First-principles data

Rh3Ag2Sb in P-3m1, +2.4% biaxial strain in the (0001) plane / PBEsol (remark: without LO-TO splitting) / maximum zone-center phonon frequency (no LO-TO splitting): 225 cm-1
D03 Cu$_3$Al, -0.75% strain applied along the [111] axis / EAM (force field) (remark: without LO-TO splitting) / maximum zone-center phonon frequency (no LO-TO splitting): 412 cm-1
intermetallic Co$_2$Fe$_3$ in C2/m, +2.4% equibiaxial strain in (001), other strain components zero / r2SCAN (remark: without LO-TO splitting) / maximum zone-center phonon frequency (no LO-TO splitting): 268 cm-1
ordered Ta$_{0.5}$Nb$_{0.5}$Au$_4$ in Cmmm / PET-OMAD-S (machine-learned potential) (remark: without LO-TO splitting) / maximum zone-center phonon frequency (no LO-TO splitting): 198 cm-1